Calculated properties

Compound, Case, Functional, Remark, Bader charge on the reacting C atom in the transition state [e], Bader charge on the reacting P atom in the transition state [e], Bader charge on the reacting H atom in the transition state [e]
diamond(111) with H covering the rest of the surface, "reaction PH2* → PH* + H* (decomposition of an adsorbed fragment; the group's H moves to a surface C atom that is two bonds from its site) at two neighbouring top atoms (C-PH2 and bare C), cell area 0.88 nm²", r2SCAN+rVV10, charges from the smooth valence density, -0.09, 0.82, -0.06